DFT results

## tetragonal PbTiO3(001) thin film (space group P4mm) with platinum (001) top and bottom electrodes shorted together, 25 cation planes thick, ending in PbO, fcc Pt strained to fit the film, abrupt single-domain model, planes counted from the interface that the polarization points away from
r²SCAN+rVV10 results
remark: not checked against measurements
out-of-plane polar cation–anion displacement in cation layer 7: 0.46 Å
out-of-plane polar cation–anion displacement in cation layer 8: 0.33 Å
out-of-plane polar cation–anion displacement in cation layer 9: 0.46 Å
out-of-plane polar cation–anion displacement in cation layer 10: 0.33 Å
out-of-plane polar cation–anion displacement in cation layer 11: 0.46 Å
out-of-plane polar cation–anion displacement in cation layer 12: 0.33 Å

## a shorted capacitor of tetragonal (P4mm) PbTiO3 (001) between RuO2-ended SrRuO3(001) electrodes, 17 cation planes thick, ending in PbO, at -2% biaxial strain, cubic perovskite SrRuO3 strained to fit the film, abrupt single-domain model, planes counted from the interface that the polarization points away from
r²SCAN+rVV10 results
remark: not checked against measurements
out-of-plane polar cation–anion displacement in cation layer 7: 0.49 Å
out-of-plane polar cation–anion displacement in cation layer 8: 0.38 Å
out-of-plane polar cation–anion displacement in cation layer 9: 0.48 Å
out-of-plane polar cation–anion displacement in cation layer 10: 0.38 Å
out-of-plane polar cation–anion displacement in cation layer 11: 0.48 Å
out-of-plane polar cation–anion displacement in cation layer 12: 0.38 Å

## a shorted capacitor of wurtzite AlN (0001) between RuAl(110) electrodes, 8 cation planes thick, CsCl-type RuAl strained to fit the film, abrupt single-domain model, planes counted from the interface that the polarization points away from
r²SCAN+rVV10 results
remark: not checked against measurements; the electrode is strained by up to 6.2%; an electrode reconstructed
out-of-plane polar cation–anion displacement in cation layer 7: 0.59 Å
out-of-plane polar cation–anion displacement in cation layer 8: 0.63 Å

## short-circuited TaN(111)/ZnO(0001)/TaN(111) capacitor with a wurtzite film and Ta-terminated electrodes, 8 cation planes thick, rock-salt TaN strained to fit the film, single domain, planes counted from the interface that the polarization points away from
r²SCAN+rVV10 results
remark: not checked against measurements; an interface reacted
out-of-plane polar cation–anion displacement in cation layer 7: 0.73 Å
out-of-plane polar cation–anion displacement in cation layer 8: -2.05 Å

## a shorted capacitor of tetragonal (P4mm) BaTiO3 (001) between SrO-ended SrRuO3(001) electrodes, 17 cation planes thick, ending in TiO2, cubic perovskite SrRuO3 strained to fit the film, abrupt single-domain model, with Zr in place of all the outermost cations at its top interface, polarized away from the top interface, planes counted from the interface that the polarization points away from
r²SCAN+rVV10 results
remark: not checked against measurements
out-of-plane polar cation–anion displacement in cation layer 7: 0.11 Å
out-of-plane polar cation–anion displacement in cation layer 8: 0.09 Å
out-of-plane polar cation–anion displacement in cation layer 9: 0.11 Å
out-of-plane polar cation–anion displacement in cation layer 10: 0.09 Å
out-of-plane polar cation–anion displacement in cation layer 11: 0.11 Å
out-of-plane polar cation–anion displacement in cation layer 12: 0.09 Å

## a shorted capacitor of tetragonal (P4mm) PbTiO3 (001) between Cr(001) electrodes, 17 cation planes thick, ending in PbO, bcc Cr strained to fit the film, abrupt single-domain model, planes counted from the interface that the polarization points away from
r²SCAN+rVV10 results
remark: not checked against measurements
out-of-plane polar cation–anion displacement in cation layer 7: 0.48 Å
out-of-plane polar cation–anion displacement in cation layer 8: 0.35 Å
out-of-plane polar cation–anion displacement in cation layer 9: 0.48 Å
out-of-plane polar cation–anion displacement in cation layer 10: 0.34 Å
out-of-plane polar cation–anion displacement in cation layer 11: 0.48 Å
out-of-plane polar cation–anion displacement in cation layer 12: 0.34 Å

## wurtzite Al0.67Sc0.33N(0001) thin-film capacitor with its top and bottom Al(111) electrodes shorted together, 12 cation layers, cation-ordered alloy with the minority species in zigzag chains, face-centered cubic Al strained into lattice match with the film, sharp-interface monodomain model, layers indexed from the interface at the tail of P
r²SCAN+rVV10 results
remark: not checked against measurements; an electrode reconstructed
out-of-plane polar cation–anion displacement in cation layer 7: 0.51 Å
out-of-plane polar cation–anion displacement in cation layer 8: 0.51 Å
out-of-plane polar cation–anion displacement in cation layer 9: 0.51 Å
out-of-plane polar cation–anion displacement in cation layer 10: 0.50 Å
out-of-plane polar cation–anion displacement in cation layer 11: 0.50 Å
out-of-plane polar cation–anion displacement in cation layer 12: 0.55 Å

## a shorted capacitor of wurtzite Al0.67Sc0.33N (0001) between Pt(111) electrodes, 8 cation planes thick, ordered alloy with zigzag chains of the rarer cation, fcc Pt strained to fit the film, abrupt single-domain model, with Si in place of all the outermost cations at its top interface, polarized away from the top interface, planes counted from the interface that the polarization points away from
r²SCAN+rVV10 results
remark: not checked against measurements
out-of-plane polar cation–anion displacement in cation layer 7: 0.51 Å
out-of-plane polar cation–anion displacement in cation layer 8: 0.56 Å